First-principles data

1. Pt2TiS2Se4 (P3m1), -1% biaxial strain in the (0001) plane: optB88-vdW density of states within about 0.2 eV of the Fermi level 0.229 states/eV per atom
2. Zr-Nb-Zn compound Zr2Nb2Zn (I4/mmm): LDA density of states within about 0.2 eV of the Fermi level 1.059 states/eV per atom